Simulation summary

Calculations on monoclinic SnNb$_{2}$SeS$_{4}$(100) [#14] with r2SCAN+rVV10 yield an electron work function of 6.15 eV.

With r2SCAN, we obtain for the (201) surface of Th2FeIr5B2 [P4/mbm] an electron work function of 3.42 eV.